DFT results

| crystal | space group | functional | lowest optical phonon at the zone centre (negative if imaginary) [cm⁻¹] |
|---|---|---|---|
| MoP | I41md | DFT-PBE | 148.1 |